DFT results

| Crystal | Case | Functional | Remark | Cl 2p3/2 binding energy (referenced to the vacuum level of the adsorbate-free surface, calibrated to one measured line) [eV] |
|---|---|---|---|---|
| α-cristobalite SiO2(101) with 4.9 single silanols per nm² | Cl atom (in CH3Cl3Ta; bonded to Ta; accepting an H bond from O; one of 3 alike) of the adsorbed product of the step O-TaCl4* + AlMe3 → O-TaMeCl3* + AlMe2Cl (earlier: TaCl5 binds at O-H and loses Cl as HCl), coverage 0.61 per nm² | PBEsol ΔSCF on r2SCAN+rVV10 geometries | its lab check passed, but had no case like this; the product may have lower forms | 204.97 |